First-principles data

According to r2SCAN+rVV10, AgAs3In4 (P-3m1) has a calculated band gap Eg of 0.00 eV.

According to DFT (r2SCAN), Nb2O9V4 (P31) has a calculated band gap Eg of 0.22 eV.

At the DFT (r2SCAN) level, SrRu2Te5 (P-1) shows a calculated band gap Eg of 0.37 eV.

At the GW (G0W0 from r2SCAN) level, F9GeNOTi (P212121) (start: r²SCAN) shows a calculated band gap Eg of 7.67 eV.

According to hybrid DFT (HSE06), LiO2Sc (I41/amd) has a calculated band gap Eg of 5.82 eV.

According to DFT (r2SCAN), Ba2CuZrN3 (C2/m) has a calculated band gap Eg of 0.39 eV.

According to DFT (r2SCAN), FLiMoO4Zn (Pnnm) (no spin) has a calculated band gap Eg of 3.98 eV.

At the DFT (r2SCAN) level, Gd2O5Ru (C2) shows a calculated band gap Eg of 1.10 eV.

At the r2SCAN+rVV10 level, LiCa2BiO (P4/mmm) shows a calculated band gap Eg of 0.60 eV.

At the DFT (r2SCAN) level, MgPdC (P1) shows a calculated band gap Eg of 0.00 eV.

When Fe2O3 (α) is measured, the band gap is 2.1 eV (approximate, n-type). At the hybrid DFT (HSE06) level, Rh2O3(II)-type Fe2O3 shows a calculated band gap Eg of 3.09 eV.

At the hybrid DFT (HSE06) level, Pt12(BF4)(PO4)(SO4)10 (P2) shows a calculated band gap Eg of 1.50 eV.

At the hybrid DFT (HSE06) level, B2Be3Si (R-3m) shows a calculated band gap Eg of 0.00 eV.

According to DFT (r2SCAN), PtSi3 (Im-3) has a calculated band gap Eg of 0.00 eV.

At the hybrid DFT (HSE06) level, O12Ru2Sr4W (R-3) shows a calculated band gap Eg of 2.56 eV.

At the DFT (r2SCAN) level, CaIn2O2 (P21/c) shows a calculated band gap Eg of 0.00 eV.